Simulation summary

Q: What does DFT-r2SCAN give for a neutral Fe_{Al} center (14-fold site) in Al8Fe4Th in C2/m (26 atoms/cell)?
A: The average outward relaxation of the first-neighbor shell around the defect is -0.026 Å and the maximum host-atom displacement is 0.040 Å.

Q: What does DFT-PBE give for Hf3TaTi4Si8 in Pm?
A: The mean density of states in a window of roughly ±0.4 eV centred on E_F is 0.388 states/eV per atom.